At the r2SCAN+rVV10 level, the band of the bend of OH bonded to two Hf (the higher in wavenumber of 2 such; 2 modes per cell) at the reacting site before the step O-H* + Si2Cl6 → O-Si(SiCl3)Cl2* + HCl (SiCl3 = trichlorosilyl) on hydroxyl-terminated monoclinic HfO₂(-111) with 2.3 terminal and 2.3 bridged OH per nm² (lateral cell size 1.3 nm²) (remark: not checked against measurements) shows an infrared band strength per cell for out-of-plane polarisation of 2.0 km/mol. At the DFT-PBEsol level, the band of the Si-N stretch of NH bonded to Mo and Si (mixed with the Mo-N stretch of NH bonded to Mo and Si; the lower in wavenumber of 2 such; one mode per cell) at the reacting site after the step N-H* + MoO2Cl2 → N-MoO2Cl* + HCl on Si(100)-(2×1):H,NH₂ (one of each per dimer, NH₂ at the same end of every dimer in a row) (lateral cell size 1.2 nm²) (remark: not checked against measurements; the product may have lower forms) shows an infrared band strength per cell for out-of-plane polarisation of 0.0 km/mol. At the DFT-PBEsol level, the band of the Si-O stretch of OH bonded to Si (mixed with the bend of OH bonded to Si; motion of the slab's own bonds; the lower in wavenumber of 2 such; 2 modes per cell) at the reacting site before the step O-SiMe3* + SiH2(NEt2)2 → O-SiH2(NEt2)* + SiMe3(NEt2) (earlier: SiMe3(NMe2) binds at O-H and loses NMe2 as HNMe2) on α-cristobalite SiO2(101) with 4.9 single silanols per nm² (1.6 nm² cell) (remark: not checked against measurements) shows an infrared band strength per cell for out-of-plane polarisation of 160 km/mol. At the DFT-PBEsol level, the band of the symmetric C-H stretch of CH2 bonded to C and three Ru (one mode per cell) at the reacting site after the step ZnEt2 → ZnEt* + Et* on clean Ru(0001) (lateral cell size 1.0 nm²) (remark: not checked against measurements; the product may have lower forms) shows an infrared band strength per cell for out-of-plane polarisation of 1.5 km/mol. At the rev-vdW-DF2 level, the band of the C-H stretch of CH3 bonded to N (the lower in wavenumber of 2 such; one mode per cell) at the reacting site after the step SiMe3(NMe2) → SiMe3* + NMe2* on clean Al(111) (lateral cell size 1.1 nm²) (remark: not checked against measurements; the product may have lower forms) shows an infrared band strength per cell for out-of-plane polarisation of 25 km/mol. According to r2SCAN+rVV10, the band of the C-C stretch of CH2 bonded to C and Ir (one mode per cell) at the reacting site after the step Ru(EtCp)2 → C14H17Ru* + H* (Ru(EtCp)2 dissociates at a C-H bond of an ethyl's CH3) on clean Ir(111) (lateral cell size 1.0 nm²) (remark: not checked against measurements; the product may have lower forms) has an infrared band strength per cell for out-of-plane polarisation of 0.3 km/mol. According to r2SCAN+rVV10, the band of the O-H stretch of hydrogen-bonded OH bonded to Ga and In (the higher in wavenumber of 2 such; one mode per cell) at the reacting site before the step O-H* + O-SiH2(NEt2)* → (O)2SiH2* + HNEt2 (earlier: SiH2(NEt2)2 binds at O-H and loses NEt2 as HNEt2) on amorphous InGaZnO₄ surface with 6.9 OH groups per nm² (lateral cell size 1.2 nm²) (remark: not checked against measurements; one small patch, and a learned potential made the glass) has an infrared band strength per cell for out-of-plane polarisation of 11 km/mol. At the rev-vdW-DF2 level, the band of the less bonded N-H stretch of hydrogen-bonded NH2 bonded to Hf and Si (one mode per cell) at the reacting site before the step N-HfCl2(NH2)* + NH3 → N-HfCl(NH2)2* + HCl (earlier: HfCl4 binds at N-H and loses Cl as HCl, then NH3 replaces the grafted group's Cl with NH2, releasing HCl) on β-Si₃N₄(0001) with surface densities of 6.0 nm⁻² for NH₂ and 6.0 nm⁻² for NH (lateral cell size 1.5 nm²) (remark: not checked against measurements) shows an infrared band strength per cell for out-of-plane polarisation of 10 km/mol. According to rev-vdW-DF2, the band of the antisymmetric Ti-N stretch of N bonded to Hf and five Ti (one mode per cell) at the reacting site after the step HfCl4 → HfCl3* + Cl* on adsorbate-free TiN(100) (lateral cell size 1.2 nm²) (remark: not checked against measurements; the product may have lower forms) has an infrared band strength per cell for out-of-plane polarisation of 0.0 km/mol.